[LAK on r²SCAN geometries] InGaZnO4 (R3m) with La on 6.25% of the Zn sites (7.7×10²⁰ cm⁻³), crystal with Ga and Zn in separate layers, periodic array of neutral dopants, at the undoped r2SCAN lattice, no spin-orbit coupling (remark: the same calculation in HSE06 missed its lab check): Burstein–Moss shift ΔEBM (undoped host, rigid bands, same electron concentration) = 0.979 eV, rigid-band conductivity effective mass of the pure host at the same free-electron density = 0.394 mₑ, unscreened free-carrier plasma energy from rigid filling of the undoped host's conduction bands to the same electron concentration = 1.64 eV
[r2SCAN meta-GGA] crystalline GaAlAs2 (P-4m2) with 6.8×10²⁰ cm⁻³ of Si impurities at 3.12% As-site occupancy, ordered alloy, neutral dopants in a periodic supercell, undoped r2SCAN lattice parameters, without SOC (remark: the same calculation in HSE06 missed its lab check): shift of the absorption edge to higher energy = 0.210 eV, hole optical effective mass = 0.505 mₑ, intraband plasma frequency = 1.37 eV
[LAK on r²SCAN geometries] Zn2SnO4 (P4122) with 12.5% In substitution for Zn (3.1×10²¹ cm⁻³), r2SCAN cell dimensions of the dopant-free crystal, periodic neutral dopants on 4-coordinate sites with O ligands, local point group 2, spin-orbit effects excluded (remark: the same calculation in HSE06 missed its lab check; another form is close in energy, and other methods may prefer it): Burstein–Moss shift ΔEBM (undoped host, rigid bands, same electron concentration) = 1.902 eV, rigid-band conductivity effective mass of the pure host at the same free-electron density = 0.575 mₑ, unscreened free-carrier plasma energy from rigid filling of the undoped host's conduction bands to the same electron concentration = 2.72 eV
[TASK on r²SCAN geometries] ZnTe (F-43m) with Br on 3.12% of the Te sites (5.6×10²⁰ cm⁻³), periodic array of neutral dopants, at the undoped r2SCAN+rVV10 lattice, no spin-orbit coupling (remark: the same calculation in HSE06 missed its lab check; the sampled k-points may miss some valleys): optical bandgap increase of the undoped host with as many excess electrons in a homogeneous neutralizing background = 0.506 eV, optical mass m_opt with the donors replaced by host atoms and jellium at the same free-electron count = 0.269 mₑ, unscreened plasma energy ħω_p of the undoped host at the same electron density in jellium = 1.69 eV
[r2SCAN meta-GGA] Ca-doped InP (F-43m, 6.1×10²⁰ cm⁻³, 3.12% of In sites substituted), periodic impurity array (q = 0), undoped r2SCAN+rVV10 latt. params., w/o SOC (remark: the same calculation in HSE06 missed its lab check): shift of the absorption edge to higher energy = 0.353 eV, hole optical effective mass = 0.619 mₑ, intraband plasma frequency = 1.17 eV
[TASK on r²SCAN geometries] Si-doped GaSb (F-43m, 5.5×10²⁰ cm⁻³, 3.12% of Sb sites substituted), periodic impurity array (q = 0), undoped r2SCAN+rVV10 latt. params., w/o SOC (remark: the same calculation in HSE06 missed its lab check): Burstein–Moss shift ΔEBM (undoped host, rigid bands, same hole concentration) = 0.504 eV, optical effective mass of the undoped host at the same hole concentration in the rigid-band approximation = 0.306 mₑ, rigid-band unscreened plasma energy of the pristine host at equal hole density = 1.57 eV
[r2SCAN meta-GGA] In-doped CdTe (F-43m, 2.3×10²⁰ cm⁻³, 1.56% of Cd sites substituted), periodic impurity array (q = 0), undoped r2SCAN+rVV10 latt. params., w/o SOC (remark: the same calculation in HSE06 missed its lab check): Burstein–Moss shift ΔEBM (undoped host, rigid bands, same electron concentration) = 0.850 eV, rigid-band conductivity effective mass of the pure host at the same free-electron density = 0.275 mₑ, unscreened free-carrier plasma energy from rigid filling of the undoped host's conduction bands to the same electron concentration = 1.06 eV
[r2SCAN meta-GGA] In2O3:Ti (Ia-3, [Ti] = 4.8×10²⁰ cm⁻³, 1.56% of In sites), r2SCAN cell dimensions of the dopant-free crystal, periodic neutral dopants on 6-coordinate sites with O ligands, local point group 2, spin-orbit effects excluded (remark: the same calculation in HSE06 missed its lab check; another form is close in energy, and other methods may prefer it): Burstein–Moss shift ΔEBM (undoped host, rigid bands, same electron concentration) = 0.854 eV, rigid-band conductivity effective mass of the pure host at the same free-electron density = 0.329 mₑ, unscreened free-carrier plasma energy from rigid filling of the undoped host's conduction bands to the same electron concentration = 1.41 eV
[r2SCAN meta-GGA] β-Ga2O3 (space group C2/m) doped with 3.2×10²¹ cm⁻³ Ta (8.33% substitution on the Ga sublattice), charge-neutral periodic doping, site bonded to 6 oxygen atoms, cell fixed to the undoped r2SCAN lattice, dopant site symmetry m, no spin-orbit interaction (remark: the same calculation in HSE06 missed its lab check; dopant states pin the Fermi level, so the carrier count is an estimate): Burstein–Moss shift ΔEBM (undoped host, rigid bands, same electron concentration) = 1.579 eV, rigid-band conductivity effective mass of the pure host at the same free-electron density = 0.528 mₑ, unscreened free-carrier plasma energy from rigid filling of the undoped host's conduction bands to the same electron concentration = 2.36 eV
[TASK on r²SCAN geometries] In2O3:Te (Ia-3, [Te] = 9.5×10²⁰ cm⁻³, 3.12% of In sites), r2SCAN cell dimensions of the dopant-free crystal, periodic neutral dopants on 6-coordinate sites with O ligands, local point group 3, spin-orbit effects excluded (remark: the same calculation in HSE06 missed its lab check; another form is close in energy, and other methods may prefer it): Burstein–Moss shift ΔEBM (undoped host, rigid bands, same electron concentration) = 1.128 eV, rigid-band conductivity effective mass of the pure host at the same free-electron density = 0.397 mₑ, unscreened free-carrier plasma energy from rigid filling of the undoped host's conduction bands to the same electron concentration = 1.82 eV
[LAK on r²SCAN geometries] GaSb:Ge (F-43m, [Ge] = 1.1×10²¹ cm⁻³, 6.25% of the Ga sublattice), periodic impurity array (q = 0), undoped r2SCAN+rVV10 latt. params., w/o SOC (remark: the same calculation in HSE06 missed its lab check): Burstein–Moss shift ΔEBM (undoped host, rigid bands, same electron concentration) = 0.619 eV, rigid-band conductivity effective mass of the pure host at the same free-electron density = 0.212 mₑ, unscreened free-carrier plasma energy from rigid filling of the undoped host's conduction bands to the same electron concentration = 2.68 eV
[r2SCAN meta-GGA] Sn-doped InSb (F-43m, 9.0×10²⁰ cm⁻³, 6.25% of In sites substituted), periodic impurity array (q = 0), undoped r2SCAN+rVV10 latt. params., w/o SOC (remark: the same calculation in HSE06 missed its lab check): Burstein–Moss shift ΔEBM (undoped host, rigid bands, same electron concentration) = 1.156 eV, rigid-band conductivity effective mass of the pure host at the same free-electron density = 0.205 mₑ, unscreened free-carrier plasma energy from rigid filling of the undoped host's conduction bands to the same electron concentration = 2.46 eV
[r2SCAN meta-GGA] rutile GeO2 (P42/mnm) doped with F on 3.12% of the O sites (2.2×10²¹ cm⁻³), periodic dopants in the neutral charge state, lattice vectors of the r2SCAN-relaxed undoped host, spin-orbit effects omitted (remark: the same calculation in HSE06 missed its lab check): Burstein–Moss shift ΔEBM (undoped host, rigid bands, same electron concentration) = 1.869 eV, rigid-band conductivity effective mass of the pure host at the same free-electron density = 0.557 mₑ, unscreened free-carrier plasma energy from rigid filling of the undoped host's conduction bands to the same electron concentration = 2.35 eV
[TASK on r²SCAN+rVV10 geometries] 2H-MoTe2 (P63/mmc) with a substitutional Nb_Mo density of 5.4×10²⁰ cm⁻³ (4.17% of the Mo sublattice), periodically doped bulk layered solid, neutral dopants, cell held at the pristine r2SCAN+rVV10 size and shape, no spin-orbit interaction (remark: the same calculation in HSE06 missed its lab check; the sampled k-points may miss some valleys): blue shift of the absorption edge of the undoped host at the same hole concentration in jellium = 0.103 eV, optical effective mass of the undoped host with the same number of holes in a jellium background = 1.13 mₑ, unscreened free-carrier plasma energy of the dopant-free host under p-type jellium doping to the same carrier concentration = 0.812 eV
[r2SCAN meta-GGA] bromine-doped In2O3 (Ia-3) with [Br_O] = 1.9×10²¹ cm⁻³ (4.17% of that sublattice), periodic dopants in the neutral charge state, lattice vectors of the r2SCAN-relaxed undoped host, spin-orbit effects omitted (remark: the same calculation in HSE06 missed its lab check): Burstein–Moss shift ΔEBM (undoped host, rigid bands, same electron concentration) = 1.716 eV, rigid-band conductivity effective mass of the pure host at the same free-electron density = 0.463 mₑ, unscreened free-carrier plasma energy from rigid filling of the undoped host's conduction bands to the same electron concentration = 2.38 eV